First-principles data

With DD-RSH-CAM, we obtain for Br on the O site (Br_O) in m-HfO2 (Wyckoff 4e, neighbour shell 3 × Hf + 1 × O, d_avg = 2.19 Å) a r_min(Br–O), charge state q = +3 of 1.96 Å and a Br off-site displacement, q = +3 of 1.58 Å.